Simulation summary

Formula; Space group; Theory; Mean atomic volume [Å3/atom]
C2 Si1 Ta1; R3m, rhombohedral; DFT (PBEsol); 12.2
C1 Ge2 Si2 Ta1; P3m1, trigonal; DFT (PBEsol); 15.4